Simulation summary

r²SCAN+rVV10 gives a surface Hf atom (bonded to 6 O, and to F of the adsorbate; 1.9 Å below the adsorbate-free surface's top heavy atom) beside intact adsorbed CH2F2 on hydroxyl-covered monoclinic HfO2(-111) with OH densities of 2.3 nm⁻² (terminal) and 2.3 nm⁻² (bridging) (0.76 nm⁻² coverage) a shortest Hf–O bond of 2.01 Å, a largest bonded Hf–O distance of 2.23 Å and a length of the Hf-F bond to the adsorbed species of 2.37 Å.